Simulation summary

According to r2SCAN+D4, a (11$\bar{2}$0)-oriented surface of AcGaF$_6$ in R$\bar{3}$m (10.7 Å film) has an electron affinity of 2.3 eV.
According to HSE06, an atomically thin sheet of Hf$_3$S$_4$Se$_2$ has an electron affinity of 4.8 eV.
According to HSE06, a Nb$_{Hf}$ center in a sheet of HfS$_2$ (1 in 16) (remark: doubtful) has an electron affinity of 5.3 eV.
At the LDA level, a (11$\bar{2}$0) surface slab of AgInSe$_2$ (about 9 Å thick (on the ordered crystal's own axes), with Te for the outermost Se) shows an electron affinity of 4.8 eV.
At the r2SCAN level, a (11$\bar{2}$0)-oriented surface of K$_2$PbSnAs$_2$ in P3m1 (10.5 Å film) shows an electron affinity of 3.0 eV.
At the HSE12s level, a (11$\bar{2}$0)-oriented surface of RbAmO$_2$F$_2$ in R$\bar{3}$m (8.5 Å film) (remark: doubtful) shows an electron affinity of 2.4 eV.
At the PBEsol level, a (110)-oriented surface of NaBi$_3$O$_4$Br$_2$ in Amm2 (5.9 Å film) shows an electron affinity of 2.7 eV.
According to HSE06, a (100)-oriented surface of Al$_2$PAs in Pmn2$_1$ (7.9 Å film) has an electron affinity of 3.6 eV.
At the EV93 level, a sheet of LaHBr2 in P63/mmc (2 layers) shows an electron affinity of 3.0 eV.
According to LDA, the (11-20) surface of GaAl3PSb3 in R3m (4.2 Å film) has an electron affinity of 3.9 eV.
According to r2SCAN, a (010)-oriented surface of InAl$_2$N$_3$ in Cc (9.7 Å film) has an electron affinity of 3.6 eV.
At the HISS+SOC level, a (0001)-oriented surface of CsMo$_3$S$_3$ in P6$_3$/m (8.8 Å film) shows an electron affinity of 4.0 eV.